- Co2P (dicobalt phosphide) in Fm-3m, cubic: MACE-MPA-0 (machine-learned potential) K0 208 GPa
- AgAu3Cu2Sn2 in Pm, monoclinic: PET-MAD-S 1.6 (machine-learned potential) K0 93 GPa
- ordered PbS0.2Se0.8 in I4/mmm, tetragonal: GFN1-xTB (tight binding) K0 99 GPa
- Fe3Pt2Pd3Ag4 in P2/m: EAM (force field) (remark: not the ground state) K0 172 GPa
- LaZn in Pm-3m, cubic: r2SCAN K0 49 GPa
- CuZnO2 in Cm, monoclinic: MACE-MPA-0 (machine-learned potential) K0 120 GPa
- FeMo in Pm-3m, cubic: PBE K0 217 GPa
- HfPtSi in F-43m, cubic: MACE-MPA-0 (machine-learned potential) K0 188 GPa
- FeCoPt2 in I-4m2, tetragonal: MACE-MPA-0 (machine-learned potential) K0 221 GPa
- Heusler Co2MnSi in Fm-3m, cubic: LDA K0 263 GPa
- Lu3Sc5Se in P-62m: PET-OMat-S (machine-learned potential) K0 52 GPa
- HfNb2TaC4 in R3m: PET-OMat-S (machine-learned potential) K0 275 GPa
- beta-magnesium silicide: r2SCAN+D3(BJ) K0 61 GPa; vs observed: bulk modulus = 55 GPa
- fcc silver: GFN1-xTB (tight binding) K0 112 GPa; vs observed: bulk modulus = 102 GPa (fcc, 298 K, from elastic constants)
- Fe4MnNi2 in R-3m, rhombohedral: PET-OMat-S (machine-learned potential) K0 150 GPa
- GeSnO4 in Cmmm: r2SCAN K0 230 GPa
- wurtzite magnesium telluride in P6_3mc, hexagonal: PBE K0 37 GPa
- CsGeBrI2 in P4/mmm, tetragonal, constrained to the CsGeClI2 lattice: PET-MAD-S 1.6 (machine-learned potential) K0 26 GPa
- In3P2Sb in I-4m2, tetragonal: PBEsol K0 57 GPa
- W2TeO9 in P4/mmm, tetragonal: PET-OMat-S (machine-learned potential) K0 189 GPa
- K2TaAsO6 in Fm-3m, cubic: MACE-MPA-0 (machine-learned potential) K0 161 GPa
- Ge in I4/mmm: r2SCAN K0 69 GPa; vs observed: Ge (diamond, Fd-3m): bulk modulus = 77.2 GPa (298 K)
- B2 YZn in Pm-3m: PBEsol K0 67 GPa; vs observed: bulk modulus = 62 GPa
- TaRuCo2 in P4/mmm, tetragonal: PBE K0 255 GPa
- Sr4SbNbS8 in C2/m, monoclinic: PET-OMat-S (machine-learned potential) K0 49 GPa
- AlNbMo2 in Fm-3m, cubic: r2SCAN K0 202 GPa
- NaCuS in P4/nmm, tetragonal: PBEsol K0 55 GPa
- SmLaRh2Pt2 in Imm2: MACE-MPA-0 (machine-learned potential) K0 142 GPa
- ordered GeS0.75Te0.25 in R-3m, rhombohedral: PET-OMAD-S (machine-learned potential) K0 65 GPa
- rutile (titanium dioxide): PET-MAD-S 1.6 (machine-learned potential) K0 217 GPa; vs observed: bulk modulus = 216 GPa (rutile, 298 K)
- Co3Cu in P4/mmm, tetragonal: PET-OMat-S (machine-learned potential) K0 171 GPa
- InGaAlSb3 in P3m1, trigonal: PBEsol K0 48 GPa